{"compound": "TaNbC2", "space_group": "P3m1", "system": "on the lattice of TaNbN2", "method": "PBE", "mean distance to the closest neighbouring atom [Å]": 2.204, "⟨d⟩ from the C site to its 6 NNs [Å]": 2.211}